Q: What does DFT-r2SCAN give for trigonal Ca₃Au₂Zn₂As₄ [P3̄m1]?
A: The solar absorptivity of the opaque material is 62 %, the luminous transmittance T_lum for a 10 nm thin film is 30 %, the spectral width of the hyperbolic regime is 0.00 eV and the average imaginary part of the interband relative permittivity (800–2500 nm) is 6.0.